Relaxed structures from a DFT study of Sc at the Σ3 (112)[1-10] symmetric tilt grain boundary (coherent twin) in bcc Mo

They can include metastable forms and reference structures, such as a clean host or a free molecule. Learned potentials proposed many of the starting structures, and made any amorphous part.

A bicrystal and its third vector (Mo119Sc), relaxed in r2SCAN:
120
Lattice="8.9117 0 0 4.4559 8.186 -0.0006 0 -0.002 25.9048" pbc="T T T"
Mo 2.223 0.468 0.001
Mo 6.679 0.47 0.001
Mo 2.223 3.199 0.001
Mo 6.679 3.197 0.001
Mo 6.679 5.925 0.001
Mo 11.135 5.927 0.001
Mo 4.451 2.27 1.362
Mo 8.907 2.27 1.362
Mo 4.451 4.999 1.364
Mo 8.907 4.999 1.364
Mo 4.452 7.727 1.362
Mo 8.906 7.727 1.362
Mo 2.223 1.371 2.613
Mo 6.679 1.371 2.614
Mo 6.679 4.1 2.612
Mo 11.135 4.1 2.612
Mo 6.679 6.831 2.615
Mo 11.135 6.83 2.612
Mo 4.452 0.447 3.896
Mo 8.906 0.447 3.896
Mo 4.451 3.174 3.898
Mo 8.907 3.174 3.898
Mo 4.451 5.902 3.896
Mo 8.907 5.902 3.896
Mo 2.223 2.264 5.178
Mo 6.679 2.268 5.177
Mo 6.679 4.995 5.177
Mo 11.135 4.998 5.177
Mo 6.679 7.72 5.176
Mo 11.135 7.724 5.177
Mo 4.45 1.362 6.47
Mo 8.909 1.362 6.47
Mo 4.45 4.089 6.467
Mo 8.908 4.089 6.467
Mo 4.455 6.823 6.467
Mo 8.904 6.823 6.467
Mo 2.223 0.46 7.771
Mo 6.679 0.454 7.758
Mo 2.223 3.187 7.753
Mo 6.679 3.182 7.765
Mo 6.679 5.907 7.768
Mo 11.135 5.911 7.759
Mo 4.459 2.277 9.038
Mo 8.9 2.277 9.038
Mo 4.444 5.011 9.028
Mo 8.915 5.011 9.028
Mo 4.446 7.728 9.041
Mo 8.913 7.728 9.041
Mo 2.224 1.339 10.294
Mo 6.679 1.335 10.327
Mo 2.224 4.072 10.324
Mo 6.68 4.071 10.34
Mo 6.679 6.791 10.327
Mo 11.135 6.811 10.32
Mo 4.449 0.445 11.586
Mo 8.91 0.444 11.586
Mo 4.49 3.199 11.561
Mo 8.869 3.199 11.562
Mo 4.445 5.909 11.58
Mo 8.914 5.909 11.58
Sc 2.224 2.227 12.953
Mo 6.679 2.242 12.953
Mo 6.679 4.996 12.953
Mo 11.135 5.049 12.953
Mo 6.679 7.625 12.954
Mo 11.135 7.712 12.953
Mo 4.449 0.44 14.32
Mo 8.91 0.44 14.32
Mo 4.49 3.195 14.345
Mo 8.869 3.195 14.344
Mo 4.445 5.905 14.326
Mo 8.914 5.905 14.326
Mo 2.224 1.336 15.612
Mo 6.679 1.331 15.579
Mo 2.224 4.068 15.582
Mo 6.68 4.068 15.566
Mo 6.679 6.788 15.58
Mo 11.135 6.807 15.587
Mo 4.459 2.274 16.869
Mo 8.9 2.274 16.869
Mo 4.444 5.008 16.879
Mo 8.915 5.008 16.879
Mo 4.446 7.724 16.865
Mo 8.913 7.724 16.865
Mo 2.223 0.456 18.136
Mo 6.679 0.45 18.148
Mo 6.679 3.178 18.142
Mo 6.679 5.903 18.138
Mo 11.135 5.907 18.148
Mo 2.223 3.183 18.153
Mo 4.45 1.358 19.436
Mo 8.909 1.358 19.436
Mo 4.45 4.085 19.44
Mo 8.908 4.085 19.44
Mo 4.455 6.819 19.439
Mo 8.904 6.819 19.439
Mo 2.223 2.26 20.728
Mo 6.679 2.264 20.73
Mo 6.679 4.992 20.729
Mo 11.135 4.994 20.729
Mo 6.679 7.717 20.73
Mo 11.135 7.72 20.729
Mo 4.452 0.443 22.01
Mo 8.906 0.443 22.01
Mo 4.451 3.17 22.008
Mo 8.907 3.17 22.008
Mo 4.451 5.898 22.01
Mo 8.907 5.898 22.01
Mo 2.223 1.367 23.293
Mo 6.679 1.367 23.293
Mo 6.679 4.097 23.295
Mo 11.135 4.096 23.295
Mo 6.679 6.827 23.292
Mo 11.135 6.826 23.294
Mo 4.451 2.267 24.544
Mo 8.907 2.267 24.544
Mo 4.451 4.996 24.543
Mo 8.907 4.996 24.543
Mo 4.452 7.723 24.545
Mo 8.906 7.723 24.544

A bicrystal and its third vector (Mo59Sc), relaxed in r2SCAN:
60
Lattice="4.4559 2.7287 -0.0007 -4.4559 5.4573 -0.0014 0 -0.0068 25.9291" pbc="T T T"
Mo -2.227 3.204 0.002
Mo 2.229 3.204 0.001
Mo -2.228 5.936 -0.001
Mo 0 2.279 1.362
Mo 0.001 5.008 1.361
Mo 0 7.737 1.36
Mo 2.228 1.38 2.611
Mo -2.226 4.109 2.611
Mo 2.228 4.107 2.612
Mo 0.001 0.453 3.894
Mo -0.001 3.181 3.893
Mo 0.001 5.91 3.894
Mo 2.226 2.269 5.179
Mo -2.228 5 5.173
Mo 2.225 5 5.175
Mo 0.001 1.368 6.463
Mo -0.005 4.098 6.465
Mo -0.001 6.826 6.464
Mo -2.226 3.183 7.76
Mo 2.226 3.185 7.757
Mo -2.235 5.911 7.766
Mo -0.007 2.28 9.024
Mo 0.003 5.01 9.03
Mo -0.007 7.73 9.029
Mo -2.216 4.061 10.325
Mo 2.217 4.066 10.325
Mo -2.24 6.783 10.299
Mo 0.03 0.461 11.571
Mo -0.027 3.2 11.56
Mo -0.01 5.9 11.587
Sc 2.223 2.228 12.965
Mo -2.235 4.891 12.967
Mo 2.228 5.046 12.965
Mo -0.011 5.884 14.343
Mo 0.031 0.445 14.36
Mo -0.028 3.185 14.37
Mo -2.216 4.047 15.607
Mo 2.217 4.053 15.606
Mo -2.24 6.77 15.628
Mo -0.007 2.266 16.907
Mo 0.003 4.997 16.9
Mo -0.007 7.716 16.901
Mo -2.226 3.169 18.172
Mo 2.226 3.171 18.173
Mo -2.235 5.897 18.162
Mo 0.001 1.354 19.467
Mo -0.005 4.084 19.465
Mo -0.001 6.812 19.466
Mo 2.226 2.256 20.751
Mo -2.228 4.986 20.759
Mo 2.225 4.986 20.756
Mo 0.001 0.439 22.036
Mo -0.001 3.167 22.037
Mo 0.001 5.896 22.037
Mo 2.229 1.366 23.319
Mo -2.226 4.096 23.321
Mo 2.228 4.094 23.318
Mo -0.001 2.265 24.569
Mo 0.001 4.994 24.569
Mo 0 7.723 24.57
